Computed values

| crystal | case | theory | remark | d(H–H) at the TS (bond formed) [angstrom] | transition-state interatomic distance of the Si–H bond broken in the reaction, smaller of two values [angstrom] | R(Si-H) in the transition-state geometry, longer of the two bonds broken [angstrom] | lower-bound estimate of the transition structure's imaginary frequency [cm⁻¹] |
|---|---|---|---|---|---|---|---|
| unrelaxed (coherent) Si₀.₅Ge₀.₅(001)-(2×1) layer with the in-plane lattice of Si, −2.0% strain, H-terminated surface | reaction H* + H* → H2(g) (recombinative desorption) at the two atoms of one dimer (Si-H and Si-H), 2.36 nm² slab cell | r²SCAN+rVV10 | one random arrangement of the alloy | 0.97 | 1.68 | 2.10 | 891 |